DFT (r2SCAN) gives trigonal ordered AlP₀.₇₅As₀.₂₅ (space group P3m1) an effective mass of electrons of 0.33 mₑ.

hybrid DFT (HSE06) gives a (010)-oriented slab of SrMg₅In₆ (about 7 Å thick ({110} on the underlying tetragonal axes)) a WF of 3.82 eV.